crystal; space group; method; theoretical spin-orbit-corrected G0W0 minimum direct gap [eV]; theoretical ΔE_g (direct minus fundamental, SOC-corrected G0W0) [eV]
Ba3P6O6N8; P-3, no. 147; G0W0 from r2SCAN (with r2SCAN's spin-orbit coupling added); 6.96; 0.00